First-principles data

According to HSE06, Mo₄C₃Si [Pmm2, #25] has an electronic density of states near the Fermi level (within about 0.4 eV) of 0.276 states/eV per atom. At the r²SCAN level, V_Y⁰ (3-fold site) in Y₅Ir₂Sb [Fmmm, #69] (supercell size: 32 atoms) shows an electronic density of states near the Fermi level (within about 0.4 eV) of 0.792 states/eV per atom. According to r²SCAN, Co₆PdPt₃Ni₆ [Fmm2, #42] has a mean separation ⟨d⟩ between palladium and its 12 closest neighbors of 2.571 Å. At the r²SCAN level, Ag₂Al₇ [P3̄1m, #162] (remark: doubtful) shows an electronic density of states near the Fermi level (within about 0.2 eV) of 0.288 states/eV per atom. According to DD-r2SCANH, CsSiTe₃ [Cc, #9] has a calculated maximum gap around the Fermi energy of 2.532 eV and a calculated energy gap between occupied and unoccupied states of 2.532 eV. At the r²SCAN level, a neutral Sr-on-Al antisite (site 1 of 3) in Sr2Zn3InAl4 [P-4m2] (30-atom cell) shows an electronic density of states near the Fermi level (within about 0.4 eV) of 0.342 states/eV per atom. According to HSE12s, Tl substituting for Ga (site 2 of 3) in Ag3Ga2AlSe6 [I-4] (1 in 4) has a calculated maximum gap around the Fermi energy of 1.473 eV and a calculated energy gap between occupied and unoccupied states of 1.473 eV. At the optB88-vdW level, Mg_Zr⁰ (site 5 of 5) in Mg₃HfZr₁₂ [P4/mmm, #123] (vs. pure elements, 32 atoms/cell) (remark: doubtful: it includes the strain energy of another functional's geometry) shows an E_form of 0.4 eV. At the vdW-DF-cx level, the PtBi₂ (010) surface [Pnnm, #58] (t_film = 10.2 Å) shows an electronic density of states near the Fermi level (within about 0.2 eV) of 0.502 states/eV per atom. According to r2SCAN+SOC, the Y₂PtTe (112̄0) surface [R3m, #160] (t_film = 6.2 Å) (remark: doubtful: it includes the strain energy of another functional's geometry) has an E_surf of 1.1 J m⁻². At the PBEsol level, Sn_Ge (9-fold site) in Ta₄Pt₅Ge₅ [P1, #1] (1 of 10 replaced) (remark: doubtful: it relaxed to a cell whose proportions differ from the given one's by over 8%) shows a substitution energy E_sub of 0.1 eV. At the HSE06 level, Pd_Cu (next to 6 Ag and 6 Cu) in Ag₂Cu₇ [R3̄, #148] (1 of 28 replaced) shows an electronic density of states near the Fermi level (within about 0.4 eV) of 0.235 states/eV per atom.